Computed values

Cu2Zn3 [R-3m]
functional: rMS-RPBEl
density of states within about 0.2 eV of the Fermi level: 0.209 states/eV per atom

NiAs-type PtSn [P63/mmc, #194]
functional: DFT-r2SCAN
density of states within about 0.2 eV of the Fermi level: 0.349 states/eV per atom
mean Fermi velocity: 10.19 10⁵ m/s
Drude plasma energy (mean over directions): 7.450 eV
Drude plasma energy (in the basal plane): 8.113 eV
Drude plasma energy (along c): 5.906 eV
resistivity times mean free path, ρλ (mean over directions): 10.21 10⁻¹⁶ Ω m²

cubic NiGaAs [F-43m, #216]
functional: DFT-r2SCAN
density of states within about 0.2 eV of the Fermi level: 0.311 states/eV per atom
mean Fermi velocity: 6.951 10⁵ m/s
Drude plasma energy (mean over directions): 5.138 eV
resistivity times mean free path, ρλ (mean over directions): 13.52 10⁻¹⁶ Ω m²

cubic TaCr2 [Fd-3m, #227], +2.25% biaxial strain in the (111) plane, other dimensions held
functional: DFT-r2SCAN
density of states within about 0.2 eV of the Fermi level: 0.884 states/eV per atom
mean in-plane stress, positive in tension: 11.77 GPa

orthorhombic Zr2CdN [Cmcm, #63]
functional: DFT-PBEsol
density of states within about 0.2 eV of the Fermi level: 0.535 states/eV per atom
shear modulus (Hill average): 76.10 GPa
Young's modulus (Hill average): 192.7 GPa
Poisson's ratio (Hill average): 0.266
longitudinal speed of sound in a polycrystal: 5.546 km/s
transverse speed of sound in a polycrystal: 3.132 km/s

orthorhombic MnPt5 [Cmmm, #65], +1% biaxial strain in the (010) plane
functional: r²SCAN+rVV10
density of states within about 0.2 eV of the Fermi level: 0.797 states/eV per atom
spin polarisation near the Fermi level: 21.17 %
largest spin moment on one atom: 4.169 μB

cubic AgSF6 [Fm-3m, #225]
functional: DFT-r2SCAN
density of states within about 0.2 eV of the Fermi level: 0.189 states/eV per atom

trigonal GaSnSe3 [P-31m, #162], +1.5% biaxial strain in the (0001) plane
functional: rVV10
density of states within about 0.2 eV of the Fermi level: 0.123 states/eV per atom
energy relative to the unstrained cell: 4.188 meV/atom
mean in-plane stress, positive in tension: 1.588 GPa

tetragonal Ca2VO4 [I4/mmm, #139]
functional: DFT-r2SCAN
density of states within about 0.2 eV of the Fermi level: 0.271 states/eV per atom
spin polarisation near the Fermi level: 93.05 %
largest spin moment on one atom: 0.815 μB

trigonal CuAs [P-3m1, #164]
functional: SCAN
density of states within about 0.2 eV of the Fermi level: 0.364 states/eV per atom
mean Fermi velocity: 7.783 10⁵ m/s

cubic ScIrCoIn [F-43m, #216]
functional: optB86b-vdW
density of states within about 0.2 eV of the Fermi level: 0.416 states/eV per atom
mean Fermi velocity: 2.935 10⁵ m/s

trigonal Cd2SnS2Te [P3m1, #156]
functional: DFT-r2SCAN
density of states within about 0.2 eV of the Fermi level: 0.084 states/eV per atom

tetragonal Co3Zn [P4/mmm, #123]
functional: SCAN
density of states within about 0.2 eV of the Fermi level: 0.492 states/eV per atom
mean Fermi velocity: 4.645 10⁵ m/s
spin polarisation near the Fermi level: -47.18 %
largest spin moment on one atom: 1.864 μB

tetragonal SrMgAgSn2 [I-4m2, #119], +3% uniaxial strain along [001], other dimensions held
functional: HSE03
density of states within about 0.2 eV of the Fermi level: 0.211 states/eV per atom
energy relative to the unstrained cell: 6.699 meV/atom
uniaxial stress, positive in tension: 2.579 GPa

orthorhombic MoPt2 [Immm, #71], -0.8% biaxial strain in the (100) plane
functional: DFT-HSE06
density of states within about 0.2 eV of the Fermi level: 0.480 states/eV per atom
mean Fermi velocity: 6.491 10⁵ m/s
energy relative to the unstrained cell: 3.500 meV/atom
mean in-plane stress, positive in tension: -4.910 GPa

PbAgO2 [P4/mmm]
functional: DFT-r2SCAN
density of states within about 0.2 eV of the Fermi level: 0.217 states/eV per atom
mean Fermi velocity: 6.865 10⁵ m/s
shear modulus (Hill average): 39.96 GPa
Young's modulus (Hill average): 106.9 GPa
elastic constant C11: 256.5 GPa
elastic constant C12: 114.5 GPa

tetragonal CaAlSi [P4/nmm, #129]
functional: rSCAN
density of states within about 0.2 eV of the Fermi level: 0.594 states/eV per atom

trigonal MgAl2Si2 [P-3m1, #164]
functional: DFT (LDA)
density of states within about 0.2 eV of the Fermi level: 0.193 states/eV per atom

rhombohedral MoB3 [R-3m, #166]
functional: r²SCAN+rVV10
density of states within about 0.2 eV of the Fermi level: 0.117 states/eV per atom

trigonal TaV2SiC4 [P3m1, #156], +2% biaxial strain in the (10-10) plane, other dimensions held
functional: DFT-r2SCAN
density of states within about 0.2 eV of the Fermi level: 0.602 states/eV per atom
energy relative to the unstrained cell: 14.08 meV/atom
mean in-plane stress, positive in tension: 9.140 GPa

TaAgGa [P4/nmm]
functional: DFT-PBEsol
density of states within about 0.2 eV of the Fermi level: 0.531 states/eV per atom
shear modulus (Hill average): 33.09 GPa
Young's modulus (Hill average): 91.69 GPa
elastic constant C11: 169.8 GPa
elastic constant C12: 132.7 GPa
elastic constant C13: 106.1 GPa

tetragonal LaZr3 [P4/mmm, #123]
functional: WC
density of states within about 0.2 eV of the Fermi level: 1.522 states/eV per atom
mean Fermi velocity: 3.043 10⁵ m/s

hexagonal La2GaAl2Ge [P-6m2, #187], -0.5% biaxial strain in the (0001) plane
functional: DFT-PBEsol
density of states within about 0.2 eV of the Fermi level: 0.442 states/eV per atom
energy relative to the unstrained cell: 0.694 meV/atom
mean in-plane stress, positive in tension: -0.920 GPa

ZrCuZn2 [F-43m], on the lattice of ZrAuZn2
functional: DFT (LDA)
density of states within about 0.2 eV of the Fermi level: 0.377 states/eV per atom
mean Fermi velocity: 6.226 10⁵ m/s